DFT results

Calculations on SrGe<sub>2</sub>B<sub>2</sub>O<sub>8</sub> in Pnma, No. 62 with r2SCAN shifted to the HSE06 gap yield a long-wavelength limit of the optical refractive index n<sub>∞</sub> of 1.67, an electronic dielectric constant of 2.80, a n(589 nm) of 1.69, a long-wavelength birefringence of 0.005, a birefringence at a wavelength of 589 nm of 0.005 and an Abbe number of 66.